Computed values

Within r2SCAN meta-GGA, BaCa2Zn11 (Immm) (+3.38% shear, axes [001] and [100]) is found to have a mean distance to the nearest neighbour of 2.703 Å, a shortest distance from Zn to its first shell of neighbours of 2.565 Å and a longest distance from Zn to its first shell of neighbours of 3.140 Å.

Na2MnSiSe4 (P-4) (+1% biaxial strain in the (100) plane) was studied in TASK, where its magnetic moment equals 0.0 μB per atom.

Zn6SSe2Te3 (Pmm2) was studied in DFT (PBEsol), where its lowest optical phonon at the zone centre (negative if imaginary) equals 40.85 cm⁻¹.

PtAu (Pm-3m) was studied in BEEF-vdW, where its volume equals 17 Å³ per atom.

Mg2Pb (Fm-3m) was studied in DFT (PBEsol) (remark: doubtful), where its density of states within about 0.2 eV of the Fermi level equals 0.088 states/eV per atom.

Sn2Zn3Te2O3 (P1) was studied in DFT-LDA, where its calculated smallest direct gap equals 0.847 eV.

La2Pt3Ag3 (Amm2) was studied in DFT (PBEsol), where its density of states within about 0.2 eV of the Fermi level equals 0.487 states/eV per atom.

Within SevenNet-0 (machine-learned potential), HfMn2As2 (I4/mmm) (with the lattice vectors of HfMn2P2) is found to have an elastic constant C11 of 320.3 GPa, an elastic constant C12 of 387.2 GPa, an elastic constant C13 of 269.8 GPa, an elastic constant C33 of 454.7 GPa and an elastic constant C44 of 23.54 GPa.

Within r2SCAN meta-GGA, CrIr3 (Pm-3m) (ε_[111] = -0.75%, uniaxial) is found to have a magnetic moment of 0.3 μB per atom.

Within rVV10, W2VSe4Te2 (P3m1) (biaxially strained by -2% in the (0001) plane) is found to have a strain normal to the (0001) plane of 1.058 %.

β-USi2 (P6/mmm) (biaxially strained by +2% in the (10-10) plane) was studied in PBEsol+SOC, where its density of states within about 0.2 eV of the Fermi level equals 1.832 states/eV per atom, its largest spin moment on one atom equals 0.970 μB and its largest orbital moment on one atom, in size equals 1.416 μB.

TiGeO4 (P-4m2) (with the lattice vectors of HfGeO4) was studied in DFT-LDA, where its calculated band gap equals 1.3 eV.

RhCo4Ga5 (P4/mmm) (+1% uniaxial strain along [001]) was studied in BEEF-vdW, where its density of states within about 0.2 eV of the Fermi level equals 0.525 states/eV per atom, its spin polarisation near the Fermi level equals 32.20 % and its largest spin moment on one atom equals 0.291 μB.

Within HSE06 hybrid DFT, KCN5O2 (Cc) is found to have a calculated smallest direct gap of 4.332 eV.

Within r2SCAN+rVV10, Ca2VO4 (I4/mmm) is found to have a density of states within about 0.2 eV of the Fermi level of 0.262 states/eV per atom, a spin polarisation near the Fermi level of 92.02 % and a largest spin moment on one atom of 0.960 μB.

In the lab, GeO2 (phase not stated) shows a formation enthalpy of -538 kJ/mol (298 K). GeO2 (I41/amd) was studied in r2SCAN meta-GGA (remark: doubtful: two programs disagree under PBEsol), where its formation energy equals -1.7 eV per atom.